| Formula | Symmetry | Case | Method | Remark | Result |
|---|---|---|---|---|---|
| polar orthorhombic (Pca21) ZrO2 with Si on 6.25% of the cation sites | - | (001) film at -3% biaxial strain, one quasi-random Zr30Si2O64 cell, single domain, axis 1 the long one and 3 along the polarization as counted from fluorite | DFT-LDA | not checked against measurements | C44 86 GPa; C55 99 GPa; C66 139 GPa |
| LiHg3 | P63/mmc | r2SCAN structure | r²SCAN+SOC + Boltzmann transport with a constant relaxation time | the same calculation in r2SCAN missed its lab check on Hall coefficients for a constant mean free path | ordinary low-field Hall coefficient RH for B ∥ a at 295 K (negative for electrons) -1.22 ×10⁻¹⁰ m³/C; low-field ordinary Hall coefficient RH at 295 K for B ∥ c -1.80 ×10⁻¹⁰ m³/C; ordinary RH at 295 K (low-field limit, directional average, negative if electron-like) -1.41 ×10⁻¹⁰ m³/C |
| the gas-phase dissociative ionization e⁻ + MnO → Mn⁺ + O + 2 e⁻ | - | - | PBE0-D3(BJ)//ωB97X-D3(BJ) | not checked against measurements | 0 K thermochemical limit for the reaction 11.09 eV |
| amorphous InGaZnO4 of low density (5.24 g/cm³) | - | - | HSE06 hybrid DFT | a learned potential made the glass | In character of the highest occupied state 2 %; Ga character of the highest occupied state 1 %; Zn character of the highest occupied state 13 %; O character of the highest occupied state 84 % |
| H abstraction from adsorbed AlH2(N(CH3)3), giving AlH(N(CH3)3)* + H*, on Al-terminated Al3Ta(110) | - | - | harmonic transition-state theory on rev-vdW-DF2 | this method missed its lab check on barriers; the saddle is mainly another motion than the bond's breaking | log10(kf/s⁻¹) at 200 °C 6.9; log10(kf/s⁻¹) at 300 °C 8.1; log10(kf/s⁻¹) at 400 °C 9.0 |
| β-Si3N4 | - | Re(Si), net spin 1 μB at charge +2 and 2 μB at charge +1 | HISS | such values missed their lab check | lattice relaxation energy in charge state +2, starting from the relaxed structure of charge state +1 0.85 eV; Huang–Rhys factor in charge state +2, starting from the geometry of charge state +1 19; ħω_eff, charge state q = +2, along the +2/+1 configuration coordinate 37 meV; lattice relaxation energy in charge state +1, starting from the relaxed structure of charge state +2 0.86 eV; Huang–Rhys factor in charge state +1, starting from the geometry of charge state +2 19; ħω_eff, charge state q = +1, along the +2/+1 configuration coordinate 37 meV |
| orthorhombic Pca2₁ HfO2 with Ce on 12.5% of cation sites, the dopants ordered in consecutive neighbouring cation planes perpendicular to the polar phase's a axis | - | stress-free, Hf28Ce4O64 cell | DFT-LDA | - | unit-cell dimension a 5.223 Å; b 5.034 Å; unit-cell parameter c 5.047 Å |
| β-Ga2O3 | C2/m | V(O), charge +1, spin 1/2, on the O site with 3 Ga at a mean 1.91 Å, about Cs symmetry, nucleus: O with 4 Ga at 1.87 to 2.07 Å, 1.87 Å from the atom with the most spin | DD-PBE0 on HSE06 geometries | this charge is never the stable one | a_iso(¹⁷O) -31.2 MHz; A_dip(¹⁷O) (A∥ = A_iso + 2A_dip) -6.12 MHz; e²qQ/h for ¹⁷O -2.61 MHz; atomic spin population (Voronoi partitioning) 0.037 electrons |
| CF3/W(110), clean surface | - | coverage 0.88 per nm², reacted: split into CF (on W) and 2 × F (on W), 2 C-F bonds opened | vdW-DF2 | the same calculation in r2SCAN+rVV10 missed its lab check; other products may be lower | adsorption energy with surface reaction, referenced to the gas-phase molecule (exothermic negative) -5.89 eV |
| Al | Fm-3m | Be solute atom at an Al lattice site, coherent TB on (111), | r²SCAN (VASP) | - | beryllium Bader net charge at the nearest site to the fault plane 0.3 e; d_min(Be–Al) at the site closest to the fault plane 2.774 Å; distance of the Be atom from its nominal position when occupying the site nearest the fault plane 0.00 Å; Bader charge on Be in the bulk-like region far from the fault 0.4 e; shortest nearest-neighbour distance d(Be–Al) at a site remote from the fault 2.765 Å; Be off-site displacement (far from the fault plane) 0.00 Å |
| reaction Cu(CF3C(O)CC(CF3)O)(hfac)* → Cu(hfac)* + CF3C(O)CC(CF3)O* on Al-terminated θ-CuAl2(001) | - | hfac: hexafluoroacetylacetonate | rev-vdW-DF2 | this method puts whole depositions too far uphill | ΔE of reaction with adsorbates at infinite separation -0.98 eV |
| gaseous PbCl3⁻ | - | singlet, anion of: lead trichloride | ωB97X-D3(BJ) | - | ZPE 0.065 eV |
| Si | - | Sc(i), in its lowest form at each charge | HSE06 hybrid DFT | - | Fermi level above EV at which the stable charge state changes between +3 and +2, for a hydrostatic volume change of -1.5% 0.093 eV; Fermi level above EV at which the stable charge state changes between +3 and +2, for a hydrostatic volume change of +1.5% 0.127 eV; CTL (+3/+2) from the valence band edge at -1% strain, [110] uniaxial loading, most favourable orientation 0.025 eV; CTL (+3/+2) from the valence band edge at +1% strain, [110] uniaxial loading, most favourable orientation 0.073 eV |
| slab model of the tetragonal ZrO2 (112) surface (P42/nmc, free-standing, 8 cation layers) | - | indexed on a 3.6 × 3.6 × 5.2 Å cell, 1×2 cell, bare | one-shot HSE06 on r²SCAN+rVV10 orbitals and geometries | not checked against measurements; it may have no barrier to the lower form; only metastable; the k-mesh can miss a band edge | ionization potential (IP) at the face with the higher vacuum level 6.95 eV; ionisation potential referenced to the lower of the two faces' vacuum levels 6.63 eV; electron affinity Eea of the termination with the higher vacuum energy 2.09 eV; electron affinity of the surface with the lower vacuum level 1.77 eV; calculated Eg (counting any surface states) 4.86 eV |
| bare Cu(111) | - | Ge atom (bonded to 3 Cu of the surface) of reacted GeI4 (split into GeI (on Cu) and 3 × I (on Cu)), coverage 1.14 per nm² | PBEsol ΔSCF on r²SCAN+rVV10 geometries | not checked against measurements; a 3p hole stands in for the 3d one; other products may be lower | Ge 3d5/2 binding energy shift relative to Ge bonded to 4 I in gas-phase GeI4, with the work function of the adsorbate-free surface added -4.06 eV |
| a-HfO2 on a-SiO2 (model 2) | - | mean line of the regular Hf atoms inside the amorphous HfO2 in a stack | HSE06 ΔSCF | one small model of the interface | solid-minus-gas difference in hafnium 4f binding energy, taken from the top of the valence band of amorphous HfO2 for the solid and from the vacuum level for HfF4 gas -11.56 eV |
| Cl-terminated Ge(111) | - | reaction SiH4(g) + Cl* → H* + SiH3Cl(g) (exchange with a surface group; the two bonds swap partners) at a surface Ge atom, 1.25 nm² cell | transition-state theory on HSE06-D3(BJ)//r²SCAN+rVV10 | not checked against measurements | log10 r (r in s⁻¹ per free site), from the gas phase at 1 Torr and 300 °C -11.4; log10 r (r in s⁻¹ per free site), from the gas phase at 1 Torr and 400 °C -9.3; log10 r (r in s⁻¹ per free site), from the gas phase at 1 Torr and 500 °C -7.7; log10 k_ads→TS (k in s⁻¹) at 300 °C -4.5 |
| tetragonal SnO2 (P42/mnm) doped with 8.6×10²⁰ cm⁻³ Zr (3.12% of the Sn sites) | - | periodic array of neutral dopants, at the undoped r2SCAN lattice, no spin-orbit coupling | HSE06 on r²SCAN geometries | this method missed its lab check | calculated Eg(doped) − Eg(undoped), taken between host-like band edges 0.136 eV |
| OH-terminated α-cristobalite SiO2(101) bearing 4.9 single Si–OH groups per square nanometer | - | C atom (in C6H17N2OZr; bonded to 3 H and N; C-N 1.45 Å) of the adsorbed product of the step O-Zr(NEtMe)3* + H2O → O-Zr(NEtMe)2(OH)* + HNEtMe (earlier: Zr(NEtMe)4 binds at O-H and loses NEtMe as HNEtMe), coverage 0.61 per nm² | r²SCAN ΔSCF on r²SCAN+rVV10 geometries | not checked against measurements; the product may have lower forms | C 1s core-electron binding energy shift ΔCEBE relative to C with 3 H and N as bonded neighbours in Zr(NEtMe)4 vapour 0.41 eV; initial-state part of the C 1s shift (relative to C bonded to 3 H and N in gaseous Zr(NEtMe)4) 0.73 eV; final-state (screening) part of the C 1s shift (relative to C bonded to 3 H and N in gaseous Zr(NEtMe)4) -0.32 eV |
| layered hexagonal Al0.67Sc0.33N doped with 8.33 cat% B, held flat | - | clamped to the wurtzite phase's (0001) plane at +3% biaxial strain, one quasi-random Al28Sc16B4N48 cell | DFT-LDA | not checked against measurements | unit-cell dimension a 3.326 Å; unit-cell parameter c 4.362 Å |
| two-atom system of uncharged Mg and Co in free space | - | lowest electronic state found, relative to the separate atoms | scalar-relativistic ωB97M-V | not checked against measurements | energy relative to the separated atoms at R = 1 Å 53.40 eV; energy relative to the separated atoms at R = 1.1 Å 33.75 eV; energy relative to the separated atoms at R = 1.2 Å 22.05 eV; energy relative to the separated atoms at R = 1.3 Å 14.90 eV; energy relative to the separated atoms at R = 1.4 Å 10.30 eV; energy relative to the separated atoms at R = 1.5 Å 7.132 eV |
| extra aluminum atom in fluorosilicate glass (SiOF) with F content of 7% | - | charge +1, Fermi level at mid-gap, mean over cells' lowest sites | r2SCAN meta-GGA | not checked against measurements; the glass is a bond-switching model | formation energy in the Al-rich limit (bulk Al reference) 1.34 eV; solution energy relative to a free Al atom -2.25 eV |
| polar orthorhombic (Pca21) HfO2 with Lu on 3.12% of the cation sites and Nb on 3.12% of the cation sites | - | stress-free, one quasi-random Hf30LuNbO64 cell, uniform polarization reversal with the polar and spacer layers swapping roles | DFT-LDA | the same calculation in r2SCAN+rVV10 missed its lab check; another path to the same state is lower; real films switch at far lower fields | Ec,int from the path's maximum slope, forward direction 20.8 MV/cm; ideal coercive field from the steepest point of the switching energy profile, backward 21.0 MV/cm |
| bixbyite In2O3 | - | nearest-neighbor Mg(In)–F(O) pair, charge +1, spin 1/2, on the In site with 6 O at a mean 2.18 Å, about C1 symmetry, nucleus: Mg with 5 O at 2.07 to 2.22 Å and 1 F at 2.14 Å, part of the defect, 2.22 Å from the atom with the most spin | DD-PBE0 on HSE06 geometries | the isotropic part lacks core polarization | A_iso(²⁵Mg) 1.72 MHz; anisotropic ²⁵Mg hyperfine coupling constant b (A∥ = a + 2b) -0.22 MHz |